Computed values

Crystal; Symmetry; Theory; Remark; E_form [eV/atom]
FeIr9Cu2; P4/mmm; SOGGA; doubtful: it includes the strain energy of another functional's geometry; 0.2
Mo3Hf4; R-3m, rhombohedral; SevenNet-0 (machine-learned potential); -; -0.1
Ti2S; P63/mmc, hexagonal; PET-MAD-S 1.6 (machine-learned potential); -; -1.2
Y4CuAg2In; R-3m; PET-MAD-S 1.6 (machine-learned potential); -; -0.4
Sn2Mg2PAs3; Cc, monoclinic; PBEsol+D3(BJ); doubtful: it includes the strain energy of another functional's geometry; -0.2
Rh8HfCd3; P3m1, trigonal; BLYP; -; -0.3
In8N4P2SbAs; Cm; HSE06; -; 0.1
monoclinic Cr5Te8; -; LAK; doubtful: it includes the strain energy of another functional's geometry; -0.3
AlGa3InSb5; Cm, monoclinic; PBEsol; doubtful: it relaxed to a cell whose proportions differ from the given one's by over 8%; -0.1
WY6Se12; R-3, rhombohedral; r2SCAN; -; -1.7
Bi2Ru; Fm-3m, cubic; SCAN; -; 0.3
W3TaSSe7; P3m1, trigonal; LDA; doubtful: it includes the strain energy of another functional's geometry; -0.7